Simulation summary

Task: estimate the DFT (r2SCAN) result for an O atom (bonded to 4 In; 2.93 Å from the defect) at interstitial H (charge +1; as a hydroxyl; nearest metals In at 2.6 Å, Ga at 2.6 Å, In at 2.7 Å, In at 2.8 Å and In at 3.5 Å) in amorphous In-Ga mixed oxide with a molar In-to-Ga ratio of 2:1 (remark: such values missed their lab check; a learned potential made the glass).
Answer: ¹⁷O QCC (C_Q) -1.96 MHz and η (EFG) 0.78

Q: What does HSE06 on r²SCAN geometries give for an O atom (bonded to 3 In at 2.01 to 2.14 Å) (the lower in coupling of 2 such) in amorphous In-Ga mixed oxide with a molar In-to-Ga ratio of 3:1 (defect-free, quenched sample 7) (remark: such values missed their lab check; a learned potential made the glass)?
A: The ¹⁷O QCC (C_Q) is 4.41 MHz.

Q: What does RPBE//r²SCAN+rVV10 give for the etch step (*O)3Si(OH) + HF(g) + HF(g) → (*O)2SiF(OH) + *OH + HF(g) (HF breaking the Si-O back bond, with a second HF as the proton's relay) on (10-10) α-quartz SiO2 bearing 7.6 vicinal OH groups per nm² (1.31 nm² cell) (remark: not checked against measurements; a better way to the gas may need less)?
A: The E_des of the gaseous product is 0.46 eV.

Task: estimate the transition-state theory on RPBE with r²SCAN+rVV10's prefactor result for a single In adatom on W(100) (remark: the same calculation in r2SCAN+rVV10 missed its lab check on barriers; the prefactor is assumed, and may be tenfold off).
Answer: exchange frequency per pathway with a surface atom at 25 °C 1.6e-13 s⁻¹, exchange frequency per pathway with a surface atom at 100 °C 2e-08 s⁻¹, exchange frequency per pathway with a surface atom at 250 °C 0.013 s⁻¹ and exchange frequency per pathway with a surface atom at 400 °C 22 s⁻¹

Task: estimate the optB88-vdW//rev-vdW-DF2 result for HCl on the Si-terminated (110) surface of Mo3Si precovered with 11.8 O/nm² (1.35 nm² cell) (remark: the same calculation in rev-vdW-DF2 missed its lab check on clean surfaces; the surface itself rearranges; an adsorbed state may be short-lived; the layer has a lower arrangement that the search missed).
Answer: adsorption energy E_ads (negative = bound) -0.42 eV and adsorption energy relative to that on the clean surface (positive = destabilized) -0.12 eV

Q: What does LAK on r²SCAN geometries give for Zn2SnO4 (P4122), with 6.25% of Zn replaced by Mo (1.5 × 10^21 cm^-3) (periodic array of neutral dopants, site beside 6 O, at the undoped r2SCAN lattice, no spin-orbit coupling) (remark: the same calculation in HSE06 missed its lab check)?
A: The calculated band gap change of the undoped host at the same electron concentration in a jellium background is -0.008 eV, the absorption-edge upshift ΔE (undoped host + jellium, same electron concentration n) is 1.353 eV, the Drude effective mass of the pure host with as many conduction electrons on a homogeneous positive background is 0.465 m₀ and the unscreened plasma frequency of the undoped host with the same number of electrons in a jellium background is 2.14 eV.

Task: estimate the DFT (r2SCAN) result for interstitial H near the interface of Al2O3 on As-terminated GaAs(001) (1.0 Å into the GaAs from interface 2, the lower As-terminated (001) face of GaAs against Al2O3, bonded to 1 As at charge +1, bonded to 1 As at charge -1) (remark: one site in one model; shallow levels aren't counted).
Answer: stable charge state q at EF = EV (GaAs) 1 e and thermodynamically stable charge state at EF = E_CBM in GaAs -1 e

Task: estimate the r²SCAN+rVV10 result for the band of the symmetric C-H stretch of CH2 bonded to C and Ir (one mode per cell) at the reacting site after the step ZnEt* → Zn* + Et* (earlier: ZnEt2 dissociates at its bond to Et) on bare Ir(111) (1.0 nm² cell) (remark: the product may have lower forms).
Answer: average length of the stretching bonds 1.095 Å

Task: estimate the r²SCAN ΔSCF on r²SCAN+rVV10 geometries result for an N atom (in C4H12N2Sn; bonded to 2 C and Sn) of the adsorbed product of the step O-H* + O-Sn(NMe2)3* → (O)2Sn(NMe2)2* + HNMe2 (earlier: Sn(NMe2)4 binds at O-H and loses NMe2 as HNMe2) on hydroxylated rutile SnO2(110), with 4.7 terminal OH and 4.7 bridging OH per nm² (coverage 0.78 per nm²) (remark: not checked against measurements; the product may have lower forms).
Answer: N 1s core-level shift relative to N bonded to 2 C and Sn in gas-phase Sn(NMe2)4 0.30 eV, initial-state contribution to the N 1s core-level shift relative to N bonded to 2 C and Sn in gas-phase Sn(NMe2)4 1.18 eV and ΔEFS, final-state part of the N 1s CLS referenced to N bound to 2 C and Sn in gaseous Sn(N(CH3)2)4 -0.88 eV

Q: What does r²SCAN with HSE06 band edges give for the Ce(Ga) defect in Al7GaN8 (Cm) (an ordered alloy, in the growth that favours it most, with chemical potentials relative to the elements of -2.2 eV for Ce and -0.1 eV for Ga) (remark: not checked against measurements)?
A: The ΔEf(q = +1) with the Fermi energy at the VBM is 0.43 eV, the ΔEf(q = 0) with the Fermi energy at the VBM is 3.35 eV, the ΔEf(q = -1) with the Fermi energy at the VBM is 8.66 eV, the ΔEf(q = -2) with the Fermi energy at the VBM is 14.69 eV and the defect formation energy at mid-gap is 3.05 eV.

Task: estimate the rev-vdW-DF2//r²SCAN+rVV10 result for the ligand transfer Cl* + Hdmae → dmae* + HCl (dmae = 2-dimethylaminoethoxide), which hands dmae to a top Hf atom (originally bonded to 4 O and 3 Cl) on chlorinated monoclinic HfO2(-111), with 9.2 Cl per nm² (1.31 nm² cell) (remark: not checked against measurements; a far lower form of the product probably exists; includes the strain of a crowded layer).
Answer: ΔEr from isolated reactants to desorbed products -0.55 eV, energy of reaction from the isolated reactants to the adsorbed products, without desorption -0.84 eV and energy to desorb the gaseous product 0.28 eV

Task: estimate the PBE0-D3(BJ)/SMD//B3LYP-D4 result for the rupture of the Si–N linkage upon H2PO4⁻ attack on Si(NH2)2F–N(SiH3)2 (a molecular model of silicon nitride) in aqueous media (3 further explicit waters, etchant at 1 mol/L, associative path) (remark: this method missed its lab check; in ωB97M-V/SMD it lies below a neighboring minimum, so is no barrier from that side).
Answer: Gibbs free energy of the fourth transition state (H transfer) relative to the separated reactants at 25 °C -27.3 kJ mol⁻¹

Q: What does ωB97M-V/SMD//B3LYP-D4 give for the first transition state in the aqueous cleavage of the Si-Ge bond of SiH-Ge at a corner of a ten-atom cage cut from silicon and capped with H, as on a (111) face, with Si elsewhere (a cluster model of SiGe) by HF (3 further explicit waters, etchant at 1 mol/L, associative path; at this point: Si-F forms and H transfer)?
A: The Si-Ge WBO (bond to leaving group) is 0.66, the IAO atomic charge at the Si centre is 0.47 e, the IAO charge on the leaving Ge is -0.14 e and the Wiberg bond index of the forming Si–F bond is 0.32.

Task: estimate the RPBE//r²SCAN+rVV10 result for a neutral N atom on Ge's site in clean Ge(001)-2×1 at an in-plane strain of −3.0% (1.20 nm² cell) (remark: r2SCAN+rVV10 missed its lab check; may include the trapping of the dopant's carrier).
Answer: energy change on moving the atom from the ninth layer to the top layer -1.86 eV, segregation energy from layer 9 to layer 3 (between dimer rows), negative if favorable 0.01 eV, segregation energy from layer 9 to layer 4 (between dimer rows), negative if favorable 0.00 eV, layer-9-to-layer-4 segregation energy, beneath-dimer-row position, negative values favour segregation -0.71 eV and E_seg(9→6), negative = favourable -0.11 eV

Q: What does DD-PBE0 on HSE06 geometries give for a H(i)-Sn(Ga) pair in wurtzite GaN (P6_3mc) (charge +1, spin 1/2, about Cs symmetry, nucleus: Sn with 3 N at 2.07 to 2.08 Å, part of the defect and with the most spin) (remark: this charge is never the stable one)?
A: The Voronoi spin population of the atom is 0.384 electrons.

Task: estimate the TASK result for a C dangling bond (backed by three Si, a C adatom over a second-layer C) with added OH near the interface of SiO2 on the polar faces of 4H-SiC (0.4 Å into the amorphous SiO2 from interface 1, the Si face, (0001), of 4H-SiC against SiO2) (remark: one site in one model; a lower structure may be missing; the defect moves or rebonds away from this site; its depth differs with its charge; the same calculation in HSE06 missed its lab check).
Answer: +2/0 CTL referenced to the 4H-SiC VBM 0.34 eV

Q: What does RPBE give for Ar at the Mo Σ3 (112) symmetric tilt GB with [1-10] tilt axis (bcc) (one solute atom per 0.73 nm²) (remark: only its sign in r2SCAN was checked against measurements)?
A: The change in ideal work of separation per segregant atom, Rice-Wang thermodynamic model, segregant at its most favourable site on either fracture surface (negative if embrittling) is -7.82 eV.

Task: estimate the r²SCAN+rVV10 result for the reaction W-O + H2O → W-OH + H-O of one molecule with one W-O bond in amorphous WO3 network (at one 1.84 Å bond picked for a low product, with the attacked W bonded to 4 O, and the leaving O to 2 W at an angle of 122° to the bond, before the molecule comes) (remark: a learned potential made the glass; its cells are open ones, with large voids).
Answer: q_Bader(attacked W) 2.89 e and Bader effective charge of the departing O atom -1.07 e

Task: estimate the result of a mean-field microkinetic model on rev-vdW-DF2 (worse than guessing on published processes) for ruthenium thermal ALD on the Ru(10-15) surface by alternating Ru(CHD)(CO)3 and CH3OH pulses (doses: 10 Pa for 2 s then 100 Pa for 10 s, with 5 s purges, chd: 1,3-cyclohexadiene) (remark: this model missed its lab check; every site acts as a step edge in the model; the precursor already loosens a ligand as it lands; the model has no sink for the precursor's carbon, so any that stays limits growth; by-products leave only because the model's crowding weakens their binding; unlimited, CVD-like growth from an endless supply of gas, with solid C favoured; not yet steady).
Answer: net growth per cycle of ruthenium at a deposition temperature of 200 °C 3.4 atoms/nm², net growth per cycle of ruthenium at a deposition temperature of 300 °C 190 atoms/nm² and net growth per cycle of ruthenium at a deposition temperature of 400 °C 35 atoms/nm²

Task: estimate the DFT (r2SCAN) result for interstitial H in amorphous In-Ge-O with an In/Ge atomic ratio of 5/1 (charge +1, as a hydroxyl whose O is bonded to In at 2.24 Å, In at 2.26 Å, with the next O 1.92 Å from H) (remark: a learned potential made the glass; this method's wavenumbers just missed their lab check).
Answer: harmonic O-H stretching frequency 3479 1/cm, d(O–H) 0.978 Å and Bader charge of the hydrogen atom 0.58 e

Q: What does r²SCAN on HSE06 geometries give for Au on Si's site next to Sn on Si's site in diamond cubic Si (Fd-3m) (charge +1, spin 1, about C3v symmetry, nucleus: Si with 3 Si at 2.34 to 2.36 Å and 1 Au at 2.42 Å, 2.42 Å from the atom with the most spin, mean of 3 alike) (remark: the ground state is unsure)?
A: The Voronoi spin population of the atom is 0.231 electrons.

Q: What does r²SCAN+rVV10//rev-vdW-DF2 give for Al/Ru-terminated RuAl(110): AlH2(N(CH3)3)* -> AlH(N(CH3)3)* + H* (remark: the same calculation in rev-vdW-DF2 missed its lab check; the slab's lower magnetic state isn't used)?
A: The reaction barrier measured from the adsorbed reactant is 0.03 eV.

Q: What does r²SCAN+rVV10 give for the reaction O-H* + O-AlMe2* → (O)2AlMe* + CH4 (later ligand exchange; following O-H* + AlMe3 → O-AlMe2* + CH4; the grafted Al is bonded to one O and one OH of the surface) on OH-terminated amorphous Ta2O5 (4.7 OH/nm²) (1.27 nm² cell) (remark: not checked against measurements; one patch of a glass that a learned potential made)?
A: The ΔE to the non-interacting products (reaction energy) is -0.05 eV, the reaction energy to infinitely separated products (best site among those sampled) is -0.85 eV, the energy change of reaction up to the adsorbed products is -0.30 eV and the desorption energy of the volatile product is 0.26 eV.

Task: estimate the r²SCAN+rVV10//rev-vdW-DF2 result for the reaction NiCp2* + O* → Ni(Cp)* + cyclo[CH(O)CHCHCHCH]* on Ni(111) (remark: the same calculation in rev-vdW-DF2 missed its lab check; the program warned about an electronic state; the path may rise further; a lower path, on which other bonds change too, may exist; only an estimate, as no saddle converged).
Answer: activation energy relative to the separately adsorbed reactants 0.30 eV